Simulation summary

heavily cadmium-doped InP (F-43m, 1.2×10²¹ dopant atoms/cm³ on 6.25% of the indium sites), periodic array of neutral dopants, at the undoped r2SCAN+rVV10 lattice, no spin-orbit coupling | DFT (r2SCAN) (remark: not checked against measurements) | dopant scattering potential for holes (rms matrix element times cell volume, between states 0.76 Å⁻¹ apart and 0.25 eV from the band edge): 69 eV Å³
a-InGaZnO4 model prepared by cooling at 270 K/ps, In atom (with a share of the trapped electrons; neighbours O at 2.14, 2.23, 2.24, 2.38 and 2.63 Å; nearest metal In at 2.80 Å; 5.23 Å from the defect) at an O vacancy holding one H (charge -1; as H on metal; the missing O was bonded to 2 In and 2 Ga; nearest metals Ga at 1.8 Å, Ga at 2.3 Å, In at 2.5 Å, Zn at 3.4 Å and In at 3.5 Å) | DFT (r2SCAN) (remark: not checked against measurements; a learned potential made the glass; the structure isn't a minimum in HSE06; it may ionize in a larger cell; metals trap two of the electrons, and in HSE06 such forms are almost never as stable as charge +1; includes a lasting rearrangement of the glass; without the cell's charged background, about 0.2 eV higher per unit of positive charge; with the core hole its sign may differ) | initial-state In 1s binding-energy shift (relative to its element's mean in the defect-free film): 0.38 eV | initial-state In 1s binding-energy shift (relative to the same atom without the defect): -0.12 eV
Si(111) slab with H atoms on the remaining surface sites, band of the antisymmetric P-H stretch of PH2 bonded to Si (one mode per cell) at the reacting site after the step PH3(g) → PH2* + H* (at two neighbouring top atoms (bare Si and bare Si)), 1.2 nm² cell | rev-vdW-DF2 (remark: the product may have lower forms) | mean length of the stretching bonds: 1.436 Å
2H-WS2 (P63/mmc), Sn on S's site | DD-RSH-CAM | distance from the Sn atom to its nearest neighbour, S (charge +1): 3.01 Å | displacement of the Sn atom from the lattice site (charge +1): 0.78 Å | distance from the Sn atom to its nearest neighbour, W (charge 0): 2.92 Å | displacement of the Sn atom from the lattice site (charge 0): 0.63 Å | distance from the Sn atom to its nearest neighbour, W (charge -1): 2.83 Å | displacement of the Sn atom from the lattice site (charge -1): 0.54 Å
amidinate ligand loss Al(Me-amd)(C2H5)* → Al(C2H5)* + Me-amd* on mixed Al/Ir-terminated IrAl(110), Me-amd: N,N'-dimethylacetamidinate | harmonic transition-state theory on optB88-vdW//rev-vdW-DF2 (remark: the same calculation in rev-vdW-DF2 missed its lab check on barriers; the saddle has no imaginary mode on a rigid slab) | log10 of the forward rate constant in s⁻¹ (200 °C): 10.4 | log10 of the forward rate constant in s⁻¹ (300 °C): 10.9 | log10 of the forward rate constant in s⁻¹ (400 °C): 11.2 | log10 of the backward rate constant in s⁻¹ (300 °C, per site at unit coverages): 10.6
gaseous AlMeCl2, name: dichloro(methyl)aluminium | ωB97M-V//ωB97X-D3(BJ) (remark: not checked against measurements) | adiabatic electron affinity: 0.69 eV | anion vertical detachment energy: 1.78 eV
a-Si3N4 surface bearing 4.3 NH2 groups and 4.3 NH groups per nm², reaction Ru(tmm)(CO)3 → Ru(tmm)(CO)2* + CO (Ru(tmm)(CO)3 = tricarbonyl(trimethylenemethane)ruthenium) at a full inhibitor layer of benzotriazole (bound by benzotriazole + NH2* → C6H4N3* + NH3; 3.4 per nm²), less one molecule per cell,, 1.16 nm² cell | rev-vdW-DF2//r²SCAN+rVV10 (remark: not checked against measurements; an unconfirmed saddle; its edge-sharing tetrahedra may be unusually reactive; one patch of a glass that a learned potential made; the slab has a lower form) | transition-state energy (relative to the separated reactants): 1.33 eV | activation barrier (from the adsorbed state): 1.94 eV | shift of the transition-state energy by the inhibitor (inhibited less uninhibited surface, each at its best site): 0.34 eV
cubic Al1 Mo3 (Pm-3n, no. 223), (210) surface plane, outer planes as cut: Al/Mo/AlMo4/Mo at depths of 0.0/0.6/1.1/1.7 Å | rev-vdW-DF2 (remark: not checked against measurements) | surface energy (at mid-range chemical potentials): 2.92 J/m² | surface energy (Al-poor limit): 2.96 J/m² | surface energy (Al-rich limit): 2.88 J/m²
dissociation of Rh(acac)3* into Rh(acac)2* and acac* on Rh(111) with 5.1 preadsorbed H atoms per nm², 1.57 nm² cell, acac: acetylacetonate | harmonic transition-state theory on rev-vdW-DF2 (remark: this method missed its lab check on clean surfaces' barriers; DFT didn't follow the whole path; may be too fast, as any rise to the separated fragments isn't counted) | log10 of the forward rate constant in s⁻¹ (200 °C): 3.2 | log10 of the forward rate constant in s⁻¹ (300 °C): 5.0 | log10 of the forward rate constant in s⁻¹ (400 °C): 6.3
Ru (0001), bare, reaction [C5H9O2]* + Ru(EtCp)2 → EtCp* + [C5H9O2]Ru(EtCp)* (Ru(EtCp)2 = bis(ethylcyclopentadienyl)ruthenium) at a full inhibitor layer of pivalic acid (bound by tBuCOOH → C5H9O2* + ½ H2; 3.8 per nm²), 1.57 nm² cell, gas at 10 Pa | transition-state theory on optB88-vdW//r²SCAN+rVV10 (remark: not checked against measurements; from a constrained structure, not a true saddle; the final products' energy is unknown; with estimated vibrations) | log10 of the net rate per site in s⁻¹, ignoring competing reactions (150 °C): -57.4 | log10 of the net rate per site in s⁻¹, ignoring competing reactions (250 °C): -46.7 | log10 of the net rate per site in s⁻¹, ignoring competing reactions (350 °C): -39.4
amorphous In-Ga-Zn oxide (In:Ga:Zn = 1:1:4), Zn atom (bonded to 4 O; 3.95 Å from the defect) at interstitial H (charge -1; as H on metal; nearest metals Zn at 1.7 Å, In at 1.9 Å, Zn at 2.5 Å, In at 2.9 Å and Zn at 3.2 Å) | DFT (r2SCAN) (remark: not checked against measurements; a learned potential made the glass; usually not the lowest form at this charge; without the cell's charged background, about 0.2 eV higher per unit of positive charge; with the core hole its sign may differ) | initial-state Zn 1s binding-energy shift (relative to its element's mean in the defect-free film): -0.30 eV | initial-state Zn 1s binding-energy shift (relative to the same atom without the defect): -0.42 eV
O vacancy near the amorphous Al2O3/amorphous In3GaZn2O8 interface, 0.1 Å into the amorphous In3GaZn2O8 from interface 1, at a site bonded to 1 Al + 1 Ga + 1 In, Fermi level at the VBM of amorphous In3GaZn2O8, against O2 molecules | hybrid DFT (HSE06) (remark: one site in one model; a lower structure may be missing; not checked against measurements) | formation energy (charge +2): -2.05 eV
initially bare InP(110), after adsorbing 1.4 H per nm², reaction 1/2 H2(g) → H(surface), 1.47 nm² cell | RPBE//r²SCAN+rVV10 (remark: r2SCAN+rVV10 missed its lab check on metals) | mean reaction energy (from zero up to this coverage): -0.12 eV
amorphous HfO2 between TiN(001) electrodes with 5.2 more O per nm², Hf atom (bonded to 6 O at 2.00 to 2.31 Å and 1 F at 2.08 Å; bonded to the added F; 3.2 Å into the amorphous HfO2 from the electrode's outer plane) at interstitial F (2.5 Å into the amorphous HfO2 from the electrode's outer plane) in a stack | PBEsol ΔSCF on r²SCAN geometries (remark: atoms' shifts narrowly missed their lab check; one small model of the interface; the stack has a lower, rebuilt form; includes a wider rearrangement of the stack; atoms move off their sites; the oxide's binding energies are probably too high) | difference of the Hf 4f binding energy from that of gaseous HfF4 (the solid's counted from the Fermi level, and the gas's from the vacuum level): -8.92 eV
amorphous Ta2O5 with 4.7 OH/nm², band of the Ta-O stretch of OH bonded to Ta (mixed with the bend of OH bonded to Ta; the lower in wavenumber of 2 such; one mode per cell), 1.3 nm² cell | rev-vdW-DF2 (remark: not checked against measurements; one small patch, and a learned potential made the glass; less sure, as it couples to atoms that were held) | infrared intensity (per cell, field normal to the surface): 24 km/mol
Pca2_1 HfO2 with 12.5 cat.% Al clustered on adjacent cation sites and compensating V_O on 3.12% of O sites, stress-free, Hf28Al4O62 cell, uniform polarization reversal with the polar and spacer layers swapping roles | HSE06 on r²SCAN+rVV10 geometries (remark: not checked against measurements) | switching barrier: 59.7 meV per formula unit
wurtzite AlN (P63mc), As on N's site, charge +3, spin 1/2, about C1 symmetry, nucleus: Al with 3 N at 1.83 to 1.84 Å and 1 As at 2.53 Å, 2.53 Å from the atom with the most spin | DD-PBE0 on HSE06 geometries (remark: the isotropic part lacks core polarization) | isotropic ²⁷Al hyperfine coupling a: -3.83 MHz | axial ²⁷Al hyperfine coupling b (A∥ = a + 2b): 7.73 MHz
isolated neutral V–Zn atom pair, lowest electronic state found, relative to the separate atoms | scalar-relativistic LDA (remark: not checked against measurements) | interaction energy (2 Å apart): 0.300 eV | interaction energy (2.2 Å apart): -0.446 eV | interaction energy (2.4 Å apart): -0.751 eV
hexagonal BeO (beryllium monoxide) (P63mc, no. 186), shear displacement of 1/3[-12-10] across the (10-10) slip plane, between atomic planes 0.78 Å apart, between its closer planes | DFT (r2SCAN) (remark: not checked against measurements) | unstable stacking fault energy (also relaxed sideways): 2369 mJ/m² | fraction of the slip at the energy's maximum (also relaxed sideways): 0.5
an O vacancy with added N near the interface of amorphous HfO2 on amorphous InGa3Zn2O8, 0.2 Å into the amorphous HfO2 from interface 1 | DFT (r2SCAN) (remark: one site in one model; includes a wider rearrangement of the stack; a lower structure may be missing; the passivant doesn't stay bonded at the defect; not checked against measurements) | passivation reaction energy (negative if exothermic) exchanging atoms with N2 molecules (Fermi level at mid-gap of amorphous InGa3Zn2O8): 0.44 eV | passivation reaction energy (negative if exothermic) from NH3, releasing 3/2 H2 (Fermi level at mid-gap of amorphous InGa3Zn2O8): 1.43 eV
amorphous Al2O3/amorphous InGaZnO4 heterostructure, Al atom (bonded to 5 O at 1.75 to 2.15 Å and 1 Cl at 2.26 Å; bonded to the added Cl; 2.9 Å into the amorphous Al2O3 from the interface) at an O vacancy with added Cl (charge +1; 5.2 Å into the amorphous Al2O3 from the interface) in a stack | r²SCAN ΔSCF on HSE06 geometries (remark: atoms' shifts narrowly missed their lab check; one small model of the interface; the frozen core made Al's shifts 12% off in test molecules) | core-level Al 2p binding-energy shift (relative to the mean line inside the amorphous Al2O3 without the defect): 0.79 eV
the gas-phase dissociation SiPh(OMe)2 → Si(OMe)2 + Ph | B2GP-PLYP-D3(BJ)//ωB97X-D3(BJ) (remark: not checked against measurements) | bond dissociation energy at 0 K: 2.20 eV
tetragonal ZrSiO4 (zirconium(IV) silicate) (I41/amd, no. 141), oxygen–silicon divacancy, in its lowest form at each charge | DFT (r2SCAN) (remark: not checked against measurements) | lowest principal value of the elastic dipole (positive if it expands the crystal) (charge -2, Fermi level at the valence band top): 4.2 eV | middle principal value of the elastic dipole (positive if it expands the crystal) (charge -2, Fermi level at the valence band top): 6.7 eV | highest principal value of the elastic dipole (positive if it expands the crystal) (charge -2, Fermi level at the valence band top): 15.5 eV
orthorhombic Si2N2O (disilicon dinitride oxide) (Cmc21, no. 36), C dopant on a N site, charge +1 | DFT (r2SCAN) (remark: such values missed their lab check; the frozen core may make Si's shifts 10 to 20% too large) | initial-state Si 2p binding-energy shift from the perfect crystal (mean over 3 atoms 1.8 Å from the defect's centre): 0.55 eV | initial-state Si 2p binding-energy shift from the perfect crystal (one atom 3.2 Å from the defect's centre, the lower in value of 2 sorts there): 0.63 eV | initial-state Si 2p binding-energy shift from the perfect crystal (one atom 3.2 Å from the defect's centre, the higher in value of 2 sorts there): 0.71 eV | initial-state Si 2p binding-energy shift from the perfect crystal (one atom 3.5 Å from the defect's centre): 0.70 eV
wurtzite GaN with Sc on 4.17% of the cation sites, stress-free, one quasi-random Ga46Sc2N48 cell | r²SCAN+rVV10 (remark: not checked against measurements) | electromechanical coupling kt²: 2.0 %
silyl-transfer reaction Ni(CH2CHCH2)2 + SiH4 → Ni(CH2CHCH2)(SiH3) + CH3CHCH2 in the gas phase | ωB97M-V//ωB97X-D3(BJ) | Eckart tunneling factor at the highest transition state (100 °C): 1 | Eckart tunneling factor at the highest transition state (200 °C): 1 | Eckart tunneling factor at the highest transition state (300 °C): 1 | Eckart tunneling factor at the highest transition state (400 °C): 1
freestanding (011)-oriented monoclinic Hf0.5Zr0.5O2 (P21/c) thin film with a thickness of 8 cation layers, Hf and Zr in alternate planes, with 3 × (O replaced by 2 F) on each face per 38 Å² cell | r²SCAN+rVV10 (remark: not checked against measurements) | change from the bulk in the spacing between cation layers 1 and 2 (counted from the face with the higher vacuum level): 12.4 % | change from the bulk in the spacing between cation layers 2 and 3 (counted from the face with the higher vacuum level): -3.5 % | change from the bulk in the spacing between cation layers 3 and 4 (counted from the face with the higher vacuum level): 1.0 % | change from the bulk in the spacing between cation layers 4 and 5 (counted from the face with the higher vacuum level): -0.8 % | change from the bulk in the spacing between cation layers 5 and 6 (counted from the face with the higher vacuum level): 0.9 % | change from the bulk in the spacing between cation layers 6 and 7 (counted from the face with the higher vacuum level): -3.4 %
Mo (110), bare, reaction MoOCl4 → MoOCl3* + Cl* at a full inhibitor layer of trimethoxy(propyl)silane (bound by Si(nPr)(OMe)3 → SiC5H13O2* + CH2O* + ½ H2; 2.0 per nm²), less one molecule per cell,, 1.54 nm² cell, gas at 10 Pa | transition-state theory on rev-vdW-DF2//r²SCAN+rVV10 (remark: not checked against measurements; an upper limit; its electronic state is in doubt; with estimated vibrations) | log10 of the net rate per site in s⁻¹, ignoring competing reactions (250 °C): 4.2 | log10 of the net rate per site in s⁻¹, ignoring competing reactions (400 °C): 4.1 | log10 of the net rate per site in s⁻¹, ignoring competing reactions (550 °C): 4.1
otherwise clean GaAs(110) surface, reaction PH2* → PH* + H* (decomposition of an adsorbed fragment; the group's H moves to a surface As atom that is three or more bonds from its site, and its P atom bonds to a surface Ga atom that is two bonds from its site) at two bonded surface atoms (Ga-PH2 and As-H), 1.35 nm² cell | r²SCAN+rVV10 | length of the new H-As bond in the product: 1.51 Å | length of the new P-Ga bond in the product: 2.43 Å
Si (Fd-3m) with Sn on 0.781% of the Si sites (3.9×10²⁰ cm⁻³), periodic array of neutral dopants, at the undoped r2SCAN lattice, no spin-orbit coupling | HSE06 on r²SCAN geometries (remark: this method missed its lab check) | calculated change in the band gap on doping (between the host-like band edges): -0.023 eV
tetragonal MoSi2 (moly disilicide) (I4/mmm, no. 139), isolated 0.45 nm thick (110) slab, 2 atomic layers, 300 K, current along [1-1-1] | DFT (r2SCAN) (remark: not checked against measurements) | ballistic conductance per width (Fermi level shifted by -0.2 eV): 5.93 G₀/nm | ballistic conductance per width (Fermi level shifted by -0.1 eV): 5.01 G₀/nm | ballistic conductance per width (Fermi level shifted by +0.1 eV): 3.53 G₀/nm | ballistic conductance per width (Fermi level shifted by +0.2 eV): 3.75 G₀/nm
zinc-blende-type Al0.67Sc0.33N alloyed with Ga at a cation fraction of 16.7%, stress-free, one quasi-random Al24Sc16Ga8N48 cell | r²SCAN+rVV10 | effective coordination number of N: 3.8 | mean bond length of N: 1.960 Å